Simulation summary

rev-vdW-DF2 gives the reaction CH3C(C)OH* → CH3CC* + OH* on Ru(0001) (remark: this method missed its lab check) an activation barrier from the adsorbed reactant of 0.60 eV.
r²SCAN+rVV10//rev-vdW-DF2 gives the elementary step *Al(N(CH3)2) → *Al + *N(CH3)2 over Mo(321) (remark: the same calculation in rev-vdW-DF2 missed its lab check) an activation barrier from the adsorbed reactant of 0.63 eV.